First-principles data

[PBEsol] tetragonal GeO2(1 0 0) surface, 11.1 Å thin film: ionization potential (IP) = 8.3 eV
[HSE06@PBE] Al2InP3(11-20) surface (space group P3m1), 8.0 Å thin film: ionization potential (IP) = 6.0 eV